According to r2SCAN, Ba3SbBO3 (space group P6_3/mmc) has a lattice thermal conductivity in its best direction at 300 K by the Boltzmann equation in r2SCAN of 1.91 W/(m K). According to r2SCAN, chalcopyrite ZnSnP2 (space group I-42d) has a lattice thermal conductivity in its best direction at 300 K by the Boltzmann equation in r2SCAN of 39.14 W/(m K). According to r2SCAN, Zn3Ga2Se6 (space group C2) (temperature: 300, grain: 20) has a lattice thermal conductivity in its best direction at 300 K by the Boltzmann equation in r2SCAN of 7.67 W/(m K), a mean lattice thermal conductivity with one isotope of each element at 300 K by the Boltzmann equation in r2SCAN of 7.63 W/(m K), a share of the heat-carrying phonons' scattering that is by four-phonon collisions at 300 K by the Boltzmann equation in r2SCAN of 8.4 %, a free path beyond which half of the heat is carried at 300 K by the Boltzmann equation in r2SCAN of 113.2 nm, a lattice thermal conductivity along a at 300 K by the Boltzmann equation in r2SCAN of 7.57 W/(m K) and a lattice thermal conductivity along b at 300 K by the Boltzmann equation in r2SCAN of 7.27 W/(m K). At the r2SCAN level, perovskite GdInO3 (temperature: 300) (remark: without scattering by spins) shows a lattice thermal conductivity in its best direction at 300 K by the Boltzmann equation in r2SCAN of 1.89 W/(m K), a mean lattice thermal conductivity with one isotope of each element at 300 K by the Boltzmann equation in r2SCAN of 1.76 W/(m K), a lattice thermal conductivity along a at 300 K by the Boltzmann equation in r2SCAN of 1.89 W/(m K), a lattice thermal conductivity along b at 300 K by the Boltzmann equation in r2SCAN of 1.74 W/(m K) and a lattice thermal conductivity along c at 300 K by the Boltzmann equation in r2SCAN of 1.62 W/(m K). According to r2SCAN, La3GaO6 (space group Cmc21) has a lattice thermal conductivity in its best direction at 300 K by the Boltzmann equation in r2SCAN of 4.19 W/(m K) and a rise in the lattice thermal conductivity in r2SCAN at 300 K with one isotope of each element of 0.06 %. According to r2SCAN, BaZnOTe (space group R3m) (temperature: 300) has a lattice thermal conductivity in its best direction at 300 K by the Boltzmann equation in r2SCAN of 6.37 W/(m K), a mean lattice thermal conductivity with one isotope of each element at 300 K by the Boltzmann equation in r2SCAN of 5.26 W/(m K), a share of the heat-carrying phonons' scattering that is by four-phonon collisions at 300 K by the Boltzmann equation in r2SCAN of 9.2 %, a free path beyond which half of the heat is carried at 300 K by the Boltzmann equation in r2SCAN of 32.8 nm, a lattice thermal conductivity along a at 300 K by the Boltzmann equation in r2SCAN of 6.37 W/(m K) and a lattice thermal conductivity along b at 300 K by the Boltzmann equation in r2SCAN of 6.37 W/(m K). At the r2SCAN level, Sc2ZrO5 (space group Pnma) shows a lattice thermal conductivity in its best direction at 300 K by the Boltzmann equation in r2SCAN of 2.78 W/(m K). At the r2SCAN level, ordered Mg0.2Zn0.8S (space group I-4) (temperature: 300, grain: 20) shows a lattice thermal conductivity in its best direction at 300 K by the Boltzmann equation in r2SCAN of 20.77 W/(m K), a mean lattice thermal conductivity with one isotope of each element at 300 K by the Boltzmann equation in r2SCAN of 21.20 W/(m K), a share of the heat-carrying phonons' scattering that is by four-phonon collisions at 300 K by the Boltzmann equation in r2SCAN of 11.6 %, a free path beyond which half of the heat is carried at 300 K by the Boltzmann equation in r2SCAN of 315.6 nm, a lattice thermal conductivity along a at 300 K by the Boltzmann equation in r2SCAN of 20.77 W/(m K) and a lattice thermal conductivity along b at 300 K by the Boltzmann equation in r2SCAN of 20.77 W/(m K). At the r²SCAN+rVV10 level, Cu2CdSiTe2Se2 (space group C2) shows a lattice thermal conductivity in its best direction at 300 K by the Boltzmann equation in r2SCAN of 3.78 W/(m K). At the r2SCAN level, CaScO(BO3) (space group Pnma) shows a lattice thermal conductivity in its best direction at 300 K by the Boltzmann equation in r2SCAN of 4.24 W/(m K). At the r2SCAN level, ordered Mg0.75Zn0.25S (space group Pmn2_1) (temperature: 300) shows a lattice thermal conductivity in its best direction at 300 K by the Boltzmann equation in r2SCAN of 14.48 W/(m K), a mean lattice thermal conductivity with one isotope of each element at 300 K by the Boltzmann equation in r2SCAN of 14.51 W/(m K), a share of the heat-carrying phonons' scattering that is by four-phonon collisions at 300 K by the Boltzmann equation in r2SCAN of 9.3 %, a free path beyond which half of the heat is carried at 300 K by the Boltzmann equation in r2SCAN of 96.5 nm, a lattice thermal conductivity along a at 300 K by the Boltzmann equation in r2SCAN of 14.29 W/(m K) and a lattice thermal conductivity along b at 300 K by the Boltzmann equation in r2SCAN of 12.79 W/(m K). According to r2SCAN, OsSn (space group P213) has a lattice thermal conductivity in its best direction at 300 K by the Boltzmann equation in r2SCAN of 3.41 W/(m K) and a rise in the lattice thermal conductivity in r2SCAN at 300 K with one isotope of each element of 0.8 %. At the r2SCAN level, LuBiS3 (space group R3c) shows a lattice thermal conductivity in its best direction at 300 K by the Boltzmann equation in r2SCAN of 2.68 W/(m K). According to r²SCAN+rVV10, SrGa4Se7 (space group Pc) (temperature: 300, grain: 20) has a lattice thermal conductivity in its best direction at 300 K by the Boltzmann equation in r2SCAN of 0.85 W/(m K), a mean lattice thermal conductivity with one isotope of each element at 300 K by the Boltzmann equation in r2SCAN of 0.63 W/(m K), a share of the heat-carrying phonons' scattering that is by four-phonon collisions at 300 K by the Boltzmann equation in r2SCAN of 12.4 %, a free path beyond which half of the heat is carried at 300 K by the Boltzmann equation in r2SCAN of 12.2 nm, a lattice thermal conductivity along a at 300 K by the Boltzmann equation in r2SCAN of 0.83 W/(m K) and a lattice thermal conductivity along b at 300 K by the Boltzmann equation in r2SCAN of 0.52 W/(m K). According to r2SCAN, ordered Cd0.8Zn0.2S (space group R3m) has a lattice thermal conductivity in its best direction at 300 K by the Boltzmann equation in r2SCAN of 7.83 W/(m K). According to r²SCAN+rVV10, Au2GeF8 (space group P-1) has a lattice thermal conductivity in its best direction at 300 K by the Boltzmann equation in r2SCAN of 3.26 W/(m K). According to r²SCAN+rVV10, ordered Mg0.4Cd0.6Se (space group I-4m2) has a lattice thermal conductivity in its best direction at 300 K by the Boltzmann equation in r2SCAN of 5.22 W/(m K). At the r2SCAN level, Ca4PdO6 (space group R-3c) shows a lattice thermal conductivity in its best direction at 300 K by the Boltzmann equation in r2SCAN of 5.45 W/(m K). At the r2SCAN level, ZrSbO4 (space group P-1) shows a lattice thermal conductivity in its best direction at 300 K by the Boltzmann equation in r2SCAN of 2.32 W/(m K). At the r2SCAN level, Mg3TeO6 (space group R-3) shows a lattice thermal conductivity in its best direction at 300 K by the Boltzmann equation in r2SCAN of 8.34 W/(m K). At the r2SCAN level, alpha-ZnP2O6 (space group C2/c) shows a lattice thermal conductivity in its best direction at 300 K by the Boltzmann equation in r2SCAN of 7.78 W/(m K) and a rise in the lattice thermal conductivity in r2SCAN at 300 K with one isotope of each element of 0.44 %. According to r2SCAN, Zr3SnO8 (space group P2) (temperature: 300) has a lattice thermal conductivity in its best direction at 300 K by the Boltzmann equation in r2SCAN of 9.10 W/(m K), a mean lattice thermal conductivity with one isotope of each element at 300 K by the Boltzmann equation in r2SCAN of 7.63 W/(m K), a share of the heat-carrying phonons' scattering that is by four-phonon collisions at 300 K by the Boltzmann equation in r2SCAN of 3.1 %, a free path beyond which half of the heat is carried at 300 K by the Boltzmann equation in r2SCAN of 26.2 nm, a lattice thermal conductivity along a at 300 K by the Boltzmann equation in r2SCAN of 9.05 W/(m K) and a lattice thermal conductivity along b at 300 K by the Boltzmann equation in r2SCAN of 5.57 W/(m K). At the r²SCAN+rVV10 level, Ca5In2As6 (space group Pbam) shows a lattice thermal conductivity in its best direction at 300 K by the Boltzmann equation in r2SCAN of 3.11 W/(m K). At the r2SCAN level, La2S3 (space group P2_1/m) shows a lattice thermal conductivity in its best direction at 300 K by the Boltzmann equation in r2SCAN of 2.96 W/(m K). According to r²SCAN+rVV10, Ag2HgGeTe4 (space group I-42m) (temperature: 300) (remark: without scattering by electrons) has a lattice thermal conductivity in its best direction at 300 K by the Boltzmann equation in r2SCAN of 0.54 W/(m K), a mean lattice thermal conductivity with one isotope of each element at 300 K by the Boltzmann equation in r2SCAN of 0.54 W/(m K), a lattice thermal conductivity along a at 300 K by the Boltzmann equation in r2SCAN of 0.54 W/(m K), a lattice thermal conductivity along b at 300 K by the Boltzmann equation in r2SCAN of 0.54 W/(m K) and a lattice thermal conductivity along c at 300 K by the Boltzmann equation in r2SCAN of 0.51 W/(m K). According to r2SCAN, YWB4 (space group Pbam) has a lattice thermal conductivity in its best direction at 300 K by the Boltzmann equation in r2SCAN of 54.17 W/(m K). According to r2SCAN, Cd5Se4S (space group P3m1) has a lattice thermal conductivity in its best direction at 300 K by the Boltzmann equation in r2SCAN of 5.88 W/(m K). At the r²SCAN+rVV10 level, ordered Mg0.5Hg0.5Te (space group R3m) shows a lattice thermal conductivity in its best direction at 300 K by the Boltzmann equation in r2SCAN of 1.77 W/(m K) and a rise in the lattice thermal conductivity in r2SCAN with dispersion forces at 300 K with one isotope of each element of 0.8 %. At the r²SCAN+rVV10 level, cinnabar-type HgSe (space group P3221) shows a lattice thermal conductivity in its best direction at 300 K by the Boltzmann equation in r2SCAN of 0.80 W/(m K). At the r2SCAN level, MgBeS2 (space group Pna2_1) (temperature: 300, grain: 20) shows a lattice thermal conductivity in its best direction at 300 K by the Boltzmann equation in r2SCAN of 20.09 W/(m K), a mean lattice thermal conductivity with one isotope of each element at 300 K by the Boltzmann equation in r2SCAN of 19.34 W/(m K), a share of the heat-carrying phonons' scattering that is by four-phonon collisions at 300 K by the Boltzmann equation in r2SCAN of 5.8 %, a free path beyond which half of the heat is carried at 300 K by the Boltzmann equation in r2SCAN of 109.0 nm, a lattice thermal conductivity along a at 300 K by the Boltzmann equation in r2SCAN of 18.23 W/(m K) and a lattice thermal conductivity along b at 300 K by the Boltzmann equation in r2SCAN of 20.09 W/(m K). According to r²SCAN+rVV10, ZnIn2SnP4 (space group I-42m) has a lattice thermal conductivity in its best direction at 300 K by the Boltzmann equation in r2SCAN of 39.77 W/(m K). At the r2SCAN level, MgZnSeS (space group P3m1) shows a lattice thermal conductivity in its best direction at 300 K by the Boltzmann equation in r2SCAN of 18.86 W/(m K).